formula  symmetry  case  theory  remark  result  experimental value
Li7Mg2Ga7O16  P2/m, No. 10  -  GGA-PBEsol  -  binding energy of a hydrogen-like donor 28.88 meV; orbital radius of a hydrogen-like donor 15.6 Å; static permittivity that screens a point charge 15.8  -
Na2SnCl6  P-31m, No. 162  -  r2SCAN+rVV10  -  volume 24 Å³/atom  -
In PKA in InAs (ε = −2.5%)  -  -  PBEsol with the dimer method  -  barrier against return 0.542 eV  -
Ir6Sn5SiB  P-62m, No. 189  -  r²SCAN  -  energy of formation -0.3 eV/atom  -
ScAl3C3  P63/mmc, No. 194  -  r²SCAN  -  energy of formation -0.5 eV/atom  -
Au3Pd/Re(0001), 100 °C  -  -  RPBE harmonic vibrations  -  C-O stretch of atop CO 2060 cm⁻¹  -
Ba2BiNiO6  Fm-3m  -  r2SCAN+U  -  largest atomic moment 1.34 μB; magnetisation 0.08 T; size of the spin polarisation at Fermi level 100 %; lead of parallel spins over the best other order 6.5 meV per magnetic atom  -
TiN: the TiN(001) surface with 1 Cl and 2 O added, and 1 N removed, structure dd34a2  -  -  Ours   (PBEsol)  -  energy from the start -5.67 eV  -
Cu3VSe4  P-43m, No. 215  -  r2SCAN+rVV10  -  density 5.47 g/cm³; energy above competing phases -103 meV/atom; cohesive energy 4.07 eV/atom  -
Th2H(NH2)N2  Cm, No. 8  -  r2SCAN+rVV10  -  density 8.16 g/cm³; cohesive energy 5.48 eV/atom  -
Sm6Cu16Al7  R3m, No. 160  -  r²SCAN  -  energy of formation -0.3 eV/atom  -
Si: silicon with 1 C and 3 O added, and 1 Si removed, structure 8a5038  -  -  Ours   (PBEsol)  -  energy from the start -0.36 eV  -
CAN-SiO2 (480 K, 6 bar)  -  -  PBE-D3(BJ)  -  energy above the quartz form 10.4 kJ/mol per T  -
Pt5Au  P4/mmm, No. 123  (001)-oriented surface  PET-MAD (on structures that it relaxed, not DFT)  -  barrier to splitting gaseous H2 by a learned potential, which relaxed the structures 0.00 eV  -
Hf2CO2  P-3m1, No. 164  (0001)-oriented surface  r²SCAN  -  surface energy 0.5 J/m2  -
In4AsP3 (thickness 0.8 um, dopant conc. 1E+15 cm-3)  -  -  PBE phonon scattering with HSE06-matched bands in an energy-diffusion equation  -  electrons' drift velocity at breakdown 0.512 10⁷ cm/s  -
Ga2Al3  P-3m1  -  r²SCAN  -  energy of formation 0.1 eV/atom  -
Cs2Li2SiO4  P-1, No. 2  -  r²SCAN  -  net moment 0.0 μB/atom  -
NdCuSi  I41md, No. 109  -  GGA-PBEsol  -  energy of formation -0.6 eV/atom  -
ErScCl6  R-3, No. 148  -  HSE  4f levels left out  calculated least direct gap 5.22 eV  -
AcAlGe  Imma, No. 74  -  r²SCAN  -  density 6.81 g/cm³; energy above competing phases 62 meV/atom; cohesive energy 4.32 eV/atom; states at Fermi level 0.27 per eV per atom  -
CsSnCl3  R3m, No. 160  -  r2SCAN+rVV10  -  density 3.50 g/cm³; cohesive energy 3.33 eV/atom  CsSnCl3 (monoclinic, P21/c): density 3.46 g/cm³ (single crystal, X-ray density)
BaMg2F6  C2/m  -  r²SCAN  -  volume 15 Å³/atom  -
Ba2Pd2Cd  Immm, No. 71  (112)-oriented surface  r²SCAN  -  surface energy 0.5 J/m2  -
30 nm of Ge with 1×10²⁰ cm⁻³ Ga on 1.5×10¹⁷ cm⁻³ As, after 4 s at 750 °C  -  -  r2SCAN solubilities by mass action, with pair-diffusion equations  -  active dopant at the surface 10.0 10¹⁹ cm⁻³  -
NbN on nitride planes Al·Al·Al·Al·Al·Al·In·Al·Al·Al·Al on GaN at +0% strain  -  -  Ours   (PBE)  planes in order from the GaN  sheet density 8.35 10¹²/cm²; least buckling of a nitride plane 0.58 Å; depth of the electron gas 14.3 Å; subband splitting 0.331 eV  -
TiOCl2  C2/m, No. 12  -  r2SCAN+rVV10  -  volume 19 Å³/atom  -
fluorite-type SrCl2  Fm-3m  -  HSE  -  calculated least direct gap 6.82 eV  band gap 7.5 eV
CH3/Ge2/H with a hole density of 8×10¹² cm⁻² under 1.5% tensile strain  -  -  r²SCAN  -  Stark shift of the gap 1 meV; gate voltage -0.0452 V; capacitance-equivalent thickness 1.73 nm  -
Zr2Co  I4/mcm, No. 140  (101)-oriented surface  r²SCAN  -  work function 3.7 eV  -
Ba2PdAu  P21/m  (001) surface  r²SCAN  -  surface energy 0.3 J/m2  -
Ru2Ir2B3  R3m, No. 160  -  r²SCAN  -  net moment 0.0 μB/atom  -